[r2SCAN] YZrCu2In (space group P4_2/mnm): volume = 19.3 Å³/atom
[r2SCAN] Mg2VMoO6 (space group R3): formation energy = -2.57 eV/atom